| Crystal | Symmetry | System | Theory | Work function [eV] |
|---|---|---|---|---|
| Hf5Ru3 | P4/mmm | (110) surface | DFT-r2SCAN | 4.19 |
| SrMg2Pd intermetallic | Cmcm | (010) surface plane | r²SCAN+rVV10 | 2.57 |
| LaMg5Ga2 | Immm | (130) surface | DFT-r2SCAN | 3.68 |
| cementite (Fe3C) | Pnma | (111) surface | DFT-r2SCAN | 4.17 |
| SrPd2Bi2 intermetallic | P21/m | (013) surface plane | r²SCAN+rVV10 | 3.91 |
| Ti4SiN2 (023) surface | Cmcm | - | DFT-r2SCAN | 3.56 |
| B20 MnSi | P213 | (110) surface | DFT-r2SCAN | 4.93 |
| W2O3I4 (100) surface | C2/m | - | r²SCAN+rVV10 | 5.06 |
| Sc3Ir intermetallic | Pnma | (100) surface plane | DFT-r2SCAN | 2.83 |
| CaPdSn2 intermetallic | Cmcm | (010) surface plane | DFT-r2SCAN | 3.00 |
| Sc5Se3 | Pnma | (011) surface | DFT-r2SCAN | 3.32 |
| YFe2Al10 | Cmcm | (010) surface | DFT-r2SCAN | 4.51 |